DFT results

formula; method; breaking F-Si bond distance at the TS [Å]; imaginary frequency of the transition state (magnitude, rigid slab) [cm^-1]; transition-state net Bader charge of the adsorbate [e]; ZPVE correction to the forward barrier height [eV]
the reaction SiFI* → SiI* + F* on Co/Si-terminated CoSi2(110); rev-vdW-DF2; 1.94; 141; -0.44; -0.03